According to DFT-PBEsol, substitutional Cl on the Al site at the Σ3 (112)[1-10] symmetric tilt grain boundary of CsCl-type NiAl (one impurity atom per 0.80 nm²) (remark: not checked against measurements) has a segregation energy from a substitutional site in bulk NiAl (negative if bound) (most stable site) of -0.69 eV.